DFT results

Fe3AgSe5 (C2221) / r2SCAN / volumetric mass density: 5.09 g/cm3 / energy of cohesion: 3.59 eV/atom
K2MgCrF6 (Cmmm) / r2SCAN+U / volumetric mass density: 3.28 g/cm3
BeHF3 (I212121) / PBE / E_form: -2.6 eV/atom
TiNaF5 (I212121) / r2SCAN / computed bandgap: 5.1 eV
B4C (Cm) / diffusion Monte Carlo on cohesion (with LDA's fixed nodes, against r2SCAN+rVV10) / DMC correction to the cohesive energy: -0.22 eV/atom
Lu2MgTiO6 (P21/c), gap: HSE06, wavelength: 589, thickness: 500 / r2SCAN with independent particles and HSE06's gap, at 589 nm / index of refraction at λ = 589 nm (if hν is below the direct bandgap): 2.12 / refractive-index anisotropy Δn at 589 nm (when below the direct energy gap): 0.048
HfCs2F6 (Fm-3m) / an optimally tuned hybrid (PBE-based, with a spin-orbit correction) / excess of the minimum direct energy gap over E_g as predicted by the optimally tuned hybrid: 0.01 eV
CsCuCl2 (I4/mcm) / r2SCAN / E_form: -1.4 eV/atom
Pb2YF7 (Immm) / PBE / E_form: -3.0 eV/atom
PdRb2I5 (C2/m) / HSE06 / computed bandgap: 0.3 eV
CrBr2 (Pnnm) / r2SCAN+U+rVV10 / computed bandgap: 1.2 eV
CoZrSi (P4/nmm) / r2SCAN (remark: the magnetic order is undecided) / magnetization M: 0.0 μB/atom